First-principles data

monoclinic hafnia, lanthanum substitutional on hafnium neighboring an interstitial copper atom, spin magnetic moments of 1 and 0 μB in charge states -1 and -2, respectively; HSE06 + one-dimensional multiphonon theory (remark: one charge is never the lowest (negative U); such values missed their lab check badly, and real capture can be far faster); direct multiphonon-emission cross section for conduction-band electron capture at 300 K, q = -1: 2.8e-16 cm²; direct multiphonon-emission cross section for conduction-band electron capture at 150 K, q = -1: 8.1e-17 cm²; direct multiphonon-emission cross section for conduction-band electron capture at 450 K, q = -1: 4.3e-16 cm²; direct multiphonon rate coefficient for electron capture at T = 300 K into the defect with initial charge q = -1: 2.6e-09 cm³/s; E_σ for electron capture near 300 K, initial charge state q = -1: 0.03 eV
beta-silicon nitride (space group P6₃/m), oxygen substitutional on nitrogen neighboring a vacancy on the nitrogen sublattice, 3-fold Si-coordinated N site (mean distance 1.73 Å) and 3-fold Si-coordinated N site (mean distance 1.74 Å), total magnetic moment 1 μB for q = -1 and 0 μB for q = -2; r²SCAN + one-dimensional multiphonon theory with HSE06 coupling (remark: depends on where the coupling is taken; such values missed their lab check badly, and real capture can be far faster); direct multiphonon-emission cross section for conduction-band electron capture at 300 K, q = -1: 7.2e-19 cm²
silicon (Si), substitutional zinc atom neighboring a substitutional zinc atom, spin magnetic moments of 1 and 0 μB in charge states -1 and -2, respectively; r²SCAN + one-dimensional multiphonon theory with HSE06 coupling (remark: depends on the cell's size; from an extrapolated curve; other routes probably dominate; such values missed their lab check badly, and real capture can be far faster); direct multiphonon-emission cross section for conduction-band electron capture at 300 K, q = -1: 3.6e-22 cm²
bixbyite indium(III) oxide (space group Ia3̄), nitrogen substitutional on oxygen neighboring a vacancy on the indium sublattice, indium site having 6 oxygen neighbours, mean distance 2.19 Å, excess of spin-up over spin-down worth 1 μB at charge +3 and 0 μB at charge +2; r²SCAN + one-dimensional multiphonon theory with HSE06 coupling (remark: it has rearranged away from the named sites; one charge is never the lowest (negative U); the same atoms are lower as another defect; one charge would lose its carrier to a band; other routes probably dominate; such values missed their lab check badly, and real capture can be far faster); direct multiphonon-emission cross section for conduction-band electron capture at 300 K, q = +3: 9.5e-19 cm²
rutile (titania), cobalt substitutional on titanium, N↑ − N↓ equivalent to 1 μB at q = 0 and 2 μB at q = -1, higher-lying local minimum at q = -1; DD-r²SCAN + one-dimensional multiphonon theory with HSE06 coupling (remark: the same atoms are lower as another defect; a lower electronic state was found; depends on the cell's size; the host also self-traps holes; other routes probably dominate; depends on where the coupling is taken; such values missed their lab check badly, and real capture can be far faster); direct multiphonon hole capture cross-section at 300 K, charge state -1: 1.1e-18 cm²
zinc-blende InP (space group F-43m), Ni on In's site, net spin 3 μB at charge 0 and 2 μB at charge -1; r²SCAN + one-dimensional multiphonon theory with HSE06 coupling (remark: from an extrapolated curve; other routes probably dominate; such values missed their lab check badly, and real capture can be far faster); direct multiphonon-emission cross section for conduction-band electron capture at 300 K, q = 0: 4.3e-21 cm²
monoclinic ZrO2 (space group P21/c), Se on O's site, on the O site with 3 Zr neighbours at a mean 2.09 Å, net spin 0 μB at charge +4 and 1 μB at charge +3, in a metastable form at charge +4; HISS + one-dimensional multiphonon theory with HSE06 coupling (remark: it has rearranged away from the named sites; one charge is never the lowest (negative U); the carrier moves to other atoms on the way, and a lower barrier may exist; other routes probably dominate; depends on where the coupling is taken; such values missed their lab check badly, and real capture can be far faster); direct multiphonon-emission cross section for conduction-band electron capture at 300 K, q = +4: 1.2e-20 cm²
gallium(III) nitride (GaN), zinc substitutional on gallium neighboring a vacancy on the gallium sublattice, N↑ − N↓ equivalent to 2 μB at q = -2 and 1 μB at q = -3, higher-lying local minimum at q = -3; HSE06 + one-dimensional multiphonon theory (remark: the pair isn't bound at some charges; from an extrapolated curve; such values missed their lab check badly, and real capture can be far faster); direct multiphonon-emission cross section for conduction-band electron capture at 300 K, q = -2: 9.2e-21 cm²; direct multiphonon-emission cross section for conduction-band electron capture at 150 K, q = -2: 1e-21 cm²; direct multiphonon-emission cross section for conduction-band electron capture at 450 K, q = -2: 2.7e-20 cm²; direct multiphonon rate coefficient for electron capture at T = 300 K into the defect with initial charge q = -2: 2.4e-13 cm³/s; E_σ for electron capture near 300 K, initial charge state q = -2: 0.07 eV
magnesia (MgO), nickel substitutional on magnesium, spin magnetic moments of 1 and 2 μB in charge states +1 and 0, respectively; DD-r²SCAN + one-dimensional multiphonon theory with HSE06 coupling (remark: the carrier changes its orbital on the way; from an extrapolated curve; other routes probably dominate; such values missed their lab check badly, and real capture can be far faster); direct multiphonon hole capture cross-section at 300 K, charge state 0: 8.6e-19 cm²
ordered Hf₀.₅Zr₀.₅O₂ (space group Pc), carbon substitutional on oxygen, O site, 2 Hf + 2 Zr neighbours at a mean 2.19 Å, net moment 0 μB at charge +2 and 1 μB at charge +1, metastable form at charge +2; r²SCAN + one-dimensional multiphonon theory with HSE06 coupling (remark: one charge is never the lowest (negative U); from an extrapolated curve; other routes probably dominate; depends on where the coupling is taken; such values missed their lab check badly, and real capture can be far faster); direct multiphonon-emission cross section for conduction-band electron capture at 300 K, q = +2: 2.6e-17 cm²
IGZO (InGaZnO₄) (space group P2/m), aluminum substitutional on gallium neighboring a vacancy on the zinc sublattice, ordered cations, spin moment of 1 μB in the -1 charge state and 0 μB in the -2 charge state; DD-r²SCAN + one-dimensional multiphonon theory with HSE06 coupling (remark: one charge is never the lowest (negative U); the carrier changes its orbital on the way; from an extrapolated curve; near or past the s-wave limit, so it only shows fast capture; such values missed their lab check badly, and real capture can be far faster); direct multiphonon hole capture cross-section at 300 K, charge state -2: 4.7e-14 cm²
sapphire (aluminum oxide), molybdenum substitutional on aluminum, spin magnetic moments of 0 and 1 μB in charge states +3 and +2, respectively; DD-r²SCAN + one-dimensional multiphonon theory with HSE06 coupling (remark: the carrier changes its orbital on the way; the repulsion is overstated; such values missed their lab check badly, and real capture can be far faster); direct multiphonon hole capture cross-section at 300 K, charge state +2: 2.1e-22 cm²
wurtzite ZnO (space group P63mc), Ag on Zn's site next to a vacancy of Zn, net spin 0 μB at charge -1 and 1 μB at charge -2; HSE06 + one-dimensional multiphonon theory (remark: such values missed their lab check badly, and real capture can be far faster); direct multiphonon-emission cross section for conduction-band electron capture at 300 K, q = -1: 3.9e-18 cm²; direct multiphonon-emission cross section for conduction-band electron capture at 150 K, q = -1: 3.7e-19 cm²; direct multiphonon-emission cross section for conduction-band electron capture at 450 K, q = -1: 1.6e-17 cm²; direct multiphonon rate coefficient for electron capture at T = 300 K into the defect with initial charge q = -1: 9.2e-11 cm³/s; E_σ for electron capture near 300 K, initial charge state q = -1: 0.09 eV
wurtzite AlN (space group P63mc), Si on Al's site next to a vacancy of N, net spin 0 μB at charge +2 and 1 μB at charge +1; DD-r²SCAN + one-dimensional multiphonon theory with HSE06 coupling (remark: the pair isn't bound at some charges; from an extrapolated curve; other routes probably dominate; such values missed their lab check badly, and real capture can be far faster); direct multiphonon-emission cross section for conduction-band electron capture at 300 K, q = +2: 2.1e-22 cm²
beta-Ga2O3 (space group C2/m), interstitial H next to interstitial O, net spin 1 μB at charge +2 and 0 μB at charge +1; r²SCAN + one-dimensional multiphonon theory with HSE06 coupling (remark: the pair isn't bound at some charges; other routes probably dominate; such values missed their lab check badly, and real capture can be far faster); direct multiphonon-emission cross section for conduction-band electron capture at 300 K, q = +2: 2.5e-19 cm²
ZnTe (space group F-43m), Cl on Te's site, net spin 1 μB at charge 0 and 0 μB at charge -1; HSE06 + one-dimensional multiphonon theory (remark: one charge is never the lowest (negative U); one vibration describes it poorly; such values missed their lab check badly, and real capture can be far faster); direct multiphonon-emission cross section for conduction-band electron capture at 300 K, q = 0: 1.4e-16 cm²; direct multiphonon-emission cross section for conduction-band electron capture at 150 K, q = 0: 1.4e-19 cm²; direct multiphonon-emission cross section for conduction-band electron capture at 450 K, q = 0: 1.2e-15 cm²; direct multiphonon rate coefficient for electron capture at T = 300 K into the defect with initial charge q = 0: 4.9e-09 cm³/s; E_σ for electron capture near 300 K, initial charge state q = 0: 0.17 eV
rutile GeO2 (space group P42/mnm), Os on Ge's site, net spin 3 μB at charge +1 and 2 μB at charge 0; HSE06 + one-dimensional multiphonon theory (remark: the spin is unsure; other routes probably dominate; such values missed their lab check badly, and real capture can be far faster); direct multiphonon-emission cross section for conduction-band electron capture at 300 K, q = +1: 3.9e-20 cm²; direct multiphonon-emission cross section for conduction-band electron capture at 150 K, q = +1: 3.9e-20 cm²; direct multiphonon-emission cross section for conduction-band electron capture at 450 K, q = +1: 8e-20 cm²; direct multiphonon rate coefficient for electron capture at T = 300 K into the defect with initial charge q = +1: 8.8e-13 cm³/s; E_σ for electron capture near 300 K, initial charge state q = +1: 0.03 eV; direct multiphonon hole capture cross-section at 300 K, charge state 0: 5.8e-23 cm²
hexagonal lanthana, copper substitutional on lanthanum, spin magnetic moments of 0 and 1 μB in charge states 0 and -1, respectively; HISS + one-dimensional multiphonon theory with HSE06 coupling (remark: it has rearranged away from the named sites; the host also self-traps holes; other routes probably dominate; such values missed their lab check badly, and real capture can be far faster); direct multiphonon hole capture cross-section at 300 K, charge state -1: 2.8e-15 cm²
cadmium telluride (CdTe), palladium substitutional on cadmium, spin magnetic moments of 3 and 2 μB in charge states +1 and 0, respectively; DD-r²SCAN + one-dimensional multiphonon theory with HSE06 coupling (remark: from an extrapolated curve; near or past the s-wave limit, so it only shows fast capture; such values missed their lab check badly, and real capture can be far faster); direct multiphonon hole capture cross-section at 300 K, charge state 0: 6.6e-14 cm²
gallium(III) arsenide (GaAs), sulfur substitutional on arsenic neighboring a vacancy on the gallium sublattice, spin magnetic moments of 1 and 0 μB in charge states -1 and -2, respectively; DD-r²SCAN + one-dimensional multiphonon theory with HSE06 coupling (remark: from an extrapolated curve; other routes probably dominate; such values missed their lab check badly, and real capture can be far faster); direct multiphonon hole capture cross-section at 300 K, charge state -2: 7.9e-18 cm²
bromellite (beryllia), vacancy on the beryllium sublattice, spin magnetic moments of 2 and 1 μB in charge states 0 and -1, respectively; r²SCAN + one-dimensional multiphonon theory with HSE06 coupling (remark: the carrier changes its orbital on the way; from an extrapolated curve; such values missed their lab check badly, and real capture can be far faster); direct multiphonon hole capture cross-section at 300 K, charge state -1: 1.7e-14 cm²
4H-silicon carbide, magnesium substitutional on silicon neighboring a carbon interstitial, Si k-site, spin moment 0 μB at q = +2, 1 μB at q = +1, not the ground-state structure at q = +2 but a metastable one; HSE06 + one-dimensional multiphonon theory (remark: it has rearranged away from the named sites; the same atoms are lower as another defect; such values missed their lab check badly, and real capture can be far faster); direct multiphonon hole capture cross-section at 300 K, charge state +1: 2.1e-17 cm²; direct multiphonon hole capture cross-section at 150 K, charge state +1: 3.9e-18 cm²; direct multiphonon hole capture cross-section at 450 K, charge state +1: 4.2e-17 cm²; hole trapping coefficient at 300 K via direct multiphonon emission, trap charge state +1 prior to capture: 1.9e-10 cm³/s; activation energy of the hole capture cross section near 300 K for charge state +1: 0.05 eV
tetragonal STO (space group I4/mcm), palladium substitutional on titanium, spin magnetic moments of 1 and 2 μB in charge states -1 and -2, respectively; r²SCAN + one-dimensional multiphonon theory with HSE06 coupling (remark: depends on the cell's size; may include a distortion of the host itself; from an extrapolated curve; other routes probably dominate; such values missed their lab check badly, and real capture can be far faster); direct multiphonon hole capture cross-section at 300 K, charge state -2: 1e-17 cm²
rutile stannic oxide (space group P4₂/mnm), nitrogen substitutional on oxygen, spin magnetic moments of 0 and 1 μB in charge states +5 and +4, respectively; HISS + one-dimensional multiphonon theory with HSE06 coupling (remark: it has rearranged away from the named sites; the same atoms are lower as another defect; an unsure charge correction; from an extrapolated curve; other routes probably dominate; such values missed their lab check badly, and real capture can be far faster); direct multiphonon-emission cross section for conduction-band electron capture at 300 K, q = +5: 1.7e-19 cm²
rhombohedral perovskite LAO, scandium substitutional on aluminum, spin magnetic moments of 1 and 0 μB in charge states +1 and 0, respectively; DD-r²SCAN + one-dimensional multiphonon theory with HSE06 coupling (remark: from an extrapolated curve; such values missed their lab check badly, and real capture can be far faster); direct multiphonon hole capture cross-section at 300 K, charge state 0: 1.3e-15 cm²
Cu2O (space group Pn-3m), Cl on O's site, net spin 1 μB at charge 0 and 0 μB at charge -1, in a metastable form at charge -1; r²SCAN + one-dimensional multiphonon theory with HSE06 coupling (remark: it has rearranged away from the named sites; one charge is never the lowest (negative U); from an extrapolated curve; other routes probably dominate; such values missed their lab check badly, and real capture can be far faster); direct multiphonon hole capture cross-section at 300 K, charge state -1: 3.1e-18 cm²
h-BN (space group P63/mmc), N on B's site, net spin 0 μB at charge +2 and 1 μB at charge +1; HISS + one-dimensional multiphonon theory with HSE06 coupling (remark: the repulsion is overstated; such values missed their lab check badly, and real capture can be far faster); direct multiphonon hole capture cross-section at 300 K, charge state +1: 1.2e-21 cm²
C-type yttria, iron substitutional on yttrium, yttrium site having 6 oxygen neighbours, mean distance 2.28 Å, excess of spin-up over spin-down worth 4 μB at charge +1 and 5 μB at charge 0; DD-r²SCAN + one-dimensional multiphonon theory with HSE06 coupling (remark: the host also self-traps holes; from an extrapolated curve; such values missed their lab check badly, and real capture can be far faster); direct multiphonon hole capture cross-section at 300 K, charge state 0: 8.7e-16 cm²
zinc-blende GaSb (space group F-43m), O on Sb's site, net spin 1 μB at charge 0 and 0 μB at charge -1, in a metastable form at charge -1; HISS + one-dimensional multiphonon theory with HSE06 coupling (remark: one charge is never the lowest (negative U); such values missed their lab check badly, and real capture can be far faster); direct multiphonon-emission cross section for conduction-band electron capture at 300 K, q = 0: 1.9e-13 cm²
disilicon dinitride oxide (Si₂N₂O) (space group Cmc2₁), antimony substitutional on silicon, N↑ − N↓ equivalent to 1 μB at q = -2 and 0 μB at q = -3, higher-lying local minimum at q = -3; HISS + one-dimensional multiphonon theory with HSE06 coupling (remark: one charge is never the lowest (negative U); the same atoms are lower as another defect; the repulsion is overstated; depends on where the coupling is taken; such values missed their lab check badly, and real capture can be far faster); direct multiphonon-emission cross section for conduction-band electron capture at 300 K, q = -2: 5.6e-21 cm²